Calculations on Hg$_{2}$Zn$_{3}$S$_{2}$Te$_{3}$ (space group Imm2) (+1% uniaxial strain along [100]) with HSE12+SOC yield a theoretical electronic band gap of 0.85 eV.